First-principles data

Q: What does HISS give for LaAu4ZnIn [No. 119]?
A: The volume is 20.1 Å³ per atom.

Task: estimate the r2SCAN meta-GGA result for PtNi5 [No. 123] (constrained to the CoNi5 lattice).
Answer: mean distance to the nearest neighbour 2.413 Å and mean distance from the Pt site to its 12 nearest neighbours 2.547 Å

Q: What does DFT-LDA give for HfTiTe6 [Pm]?
A: The formation energy is -0.59 eV per atom.

Q: What does PET-OMAD-S (machine-learned potential) give for WPdSi2 [No. 123] (remark: without LO-TO splitting)?
A: The highest zone-center phonon is 331 cm⁻¹.